First-principles data

crystal & symmetry & system & functional & remark & net spin magnetization integrated over the cell [Bohr magnetons] & maximum local spin moment [Bohr magnetons] \\
\hline
CsRbTeF6 & P3 & neutral Li interstitial, 27-atom cell & DFT (r2SCAN) & - & 1 & 0.228 \\
Hf$_{3}$GeO$_{8}$ & I$\bar{4}$2m, #121 & Sc dopant on a Hf site (ScHf) (8-fold site), 1 in 12 & DFT (r2SCAN) & doubtful: the moment doesn't fit the electron count, so bands are partly filled on this k-mesh & 0.870 & 0.066 \\
Ga$_{4}$ZnMgO$_{8}$ & C2/m, #12 & neutral Ga vacancy defect (VGa) (4-fold site), 28-atom cell & DD-RSH-CAM & - & 3 & 0.739 \\
CrLiBr$_{4}$ & - & neutral Cr vacancy defect (VCr) in a sheet, 36-atom cell & optPBE-vdW & - & 12 & 2.900 \\